Computed values

With r2SCAN+rVV10, we obtain for substrate-free 1L 2H-MoTe2 with one Ti adatom (remark: the same atoms are lower as another defect; not checked against measurements) a binding energy of the free neutral atom to the sheet (positive if bound) of 1.85 eV.
Calculations on an adatom of F on the S face on free-standing monolayer MoSSe (Janus 2H) with r2SCAN+rVV10 (remark: not checked against measurements) yield a binding energy of the free neutral atom to the sheet (positive if bound) of 1.45 eV.
Calculations on Ni adsorbed on free-standing single-layer GaSe with hybrid DFT (HSE06) (remark: the same atoms are lower as another defect; not checked against measurements) yield a binding energy of the free neutral atom to the sheet (positive if bound) of 1.30 eV.
Calculations on nitrogen ad-atom on a free-standing single sheet of hexagonal BN with rev-vdW-DF2 (remark: not checked against measurements) yield a binding energy of the free neutral atom to the sheet (positive if bound) of 0.54 eV.
Calculations on substrate-free 1L 2H-MoSe2 with one Ti adatom with r2SCAN+rVV10 (remark: not checked against measurements) yield a binding energy of the free neutral atom to the sheet (positive if bound) of 2.93 eV.
Calculations on nickel adatom on free-standing single-layer 1T-SnS2 with rev-vdW-DF2 (remark: not checked against measurements) yield a binding energy of the free neutral atom to the sheet (positive if bound) of 4.67 eV.
With hybrid DFT (HSE06), we obtain for substrate-free 1L 2H-WSe2 with one Mg adatom (remark: not checked against measurements) a binding energy of the free neutral atom to the sheet (positive if bound) of 0.08 eV.
Calculations on intralayer Ni interstitial in free-standing monolayer 1T-PtSe2 with rev-vdW-DF2 (remark: not checked against measurements) yield a binding energy of the free neutral atom to the sheet (positive if bound) of 2.64 eV.